First-principles data

We ran r2SCAN on HfSiSe (space group P4/nmm) and found that its formation enthalpy is -1.10 eV atom⁻¹.

When ScTaRuFe (space group P4mm) is calculated with PBEsol, the formation enthalpy is -0.41 eV atom⁻¹.

When ordered Ge0.5Si4.5C (space group P3m1) is calculated with PBEsol, the formation enthalpy is 0.34 eV atom⁻¹.

We ran SevenNet-l3i5 (machine-learned potential) on KLaHfTiO6 (space group F-43m) and found that its formation enthalpy is -3.10 eV atom⁻¹.

When Y2Sc3N5 (space group Immm) is calculated with PBEsol, the formation enthalpy is -1.96 eV atom⁻¹.

In experiments on NiSi2 (Fm-3m), the formation enthalpy is -20.7 kcal/mol, or -0.299 eV/atom (CaF2 type). We ran PBE on NiSi2 (space group Fm-3m) (remark: doubtful: it includes the strain energy of another functional's geometry) and found that its formation enthalpy is -0.34 eV atom⁻¹.

When ordered BiSb2Te2.5Se0.5 (space group P3m1) is calculated with r²SCAN+D3(BJ) (remark: doubtful: it includes the strain energy of another functional's geometry), the formation enthalpy is -0.15 eV atom⁻¹.

We ran r2SCAN on TiNb2Co4Al5 (space group Pm) and found that its formation enthalpy is -0.24 eV atom⁻¹.

When ScGaBiAlO6 (space group R3) is calculated with r2SCAN, the formation enthalpy is -2.54 eV atom⁻¹.

We ran PET-OMat-S (machine-learned potential) on VRuSi (space group F-43m) and found that its formation enthalpy is -0.26 eV atom⁻¹.

We ran LDA on ordered GeAs0.5P0.5 (space group Cm) (remark: doubtful: it includes the strain energy of another functional's geometry) and found that its formation enthalpy is -0.01 eV atom⁻¹.

When BiNbO4 (space group Pmn21) is calculated with LDA (remark: doubtful: it includes the strain energy of another functional's geometry), the formation enthalpy is -2.40 eV atom⁻¹.

We ran PBE on K2AgP (space group Cmcm) and found that its formation enthalpy is -0.36 eV atom⁻¹.

We ran r2SCAN on GaAlNP (space group R3m) and found that its formation enthalpy is -0.34 eV atom⁻¹.

We ran RPBE on Fe2CoPt2Mn2Ni (space group C2/m) (remark: doubtful: it includes the strain energy of another functional's geometry) and found that its formation enthalpy is -0.07 eV atom⁻¹.

Experiment gives AuSn4 (η, PtSn4 type, Aea2) a formation enthalpy of -39.5 kJ/mol. When η-AuSn4 (space group Ccce) is calculated with PBE, the formation enthalpy is -0.07 eV atom⁻¹.